DFT results

La$_2$PdGe$_2$ (C2/m, no. 12); r2SCAN+SOC; density of states within about 0.4 eV of the Fermi energy 0.536 states/eV per atom
Zn3MoN4 (Pmn21), Ga substituting for Zn (site 2 of 2), 1 in 12; DFT-LDA; calculated largest eigenvalue gap in the neighborhood of the Fermi level 2.114 eV; calculated energy separation between the highest filled and lowest empty states 0.000 eV
K$_2$CuPbN$_6$O$_{12}$ (Fmmm, no. 69), $\mathrm{Pb_{K}}^{×}$ defect, calculated in a cell of 44 atoms; r2SCAN meta-GGA; total spin magnetic moment of the cell 0.999 μ_B; maximum local spin moment 0.538 μ_B
La$_3$Al$_5$SnO$_{14}$ (P321, no. 150); r2SCAN meta-GGA; volume 12.7 Å³/atom
A15 Nb$_3$Rh, $\mathrm{Mo_{Nb}}$ defect, site fraction 1/24; BEEF-vdW (remark: doubtful: it includes the strain energy of another functional's geometry); substitutional energy 0.37 eV
ScTiNi$_4$Al$_2$ (P4/mmm, no. 123), $\mathrm{Si_{Al}}$ defect (14-fold site), site fraction 1/8; DFT (PBEsol); substitutional energy -0.18 eV
Pd$_2$Se$_3$ (0001) surface (R-3c, no. 167), 10.9 Å thick; DFT-LDA (remark: doubtful: it includes the strain energy of another functional's geometry); surface energy per unit area 0.32 J m⁻²
MnNi3Zn2 (P-3m1), (10-10) surface, 7.0 Å film; HSE06 hybrid DFT; density of states within about 0.2 eV of the Fermi energy 0.254 states/eV per atom; spin polarization ratio near the Fermi energy 6.02 %; maximum local spin moment 4.224 μ_B
Nb$_8$C$_3$N$_5$ (Amm2, no. 38); HSE06 hybrid DFT; density of states within about 0.4 eV of the Fermi energy 0.354 states/eV per atom
Ca2AgCu2 (C2/c); AM05 (remark: doubtful: it includes the strain energy of another functional's geometry); formation enthalpy -0.10 eV atom⁻¹
Sr$_2$Ag$_2$ZrSe$_4$S (Cm, no. 8); HSE06 hybrid DFT; calculated bandgap 0.97 eV
ReOF2, neutral O vacancy in a sheet, 32-atom cell, from the pure elements; HSE06 hybrid DFT (remark: doubtful: it includes the strain energy of another functional's geometry); formation energy E$_f$ 3.17 eV
hexagonal tungsten disilicide (P6$_2$22, no. 180); mBEEF; calculated energy separation between the highest filled and lowest empty states 0.136 eV
Ca2AuO2Br (R-3m), (11-20) surface, 3.8 Å film; HISS+SOC; CBM depth below vacuum 1.53 eV
La$_2$AuP$_2$O (C2/m, no. 12); r2SCAN+D3(BJ); volume 20.8 Å³/atom
TaNbFe$_6$ (P4/mmm, no. 123); DFT (PBEsol); volume 11.9 Å³/atom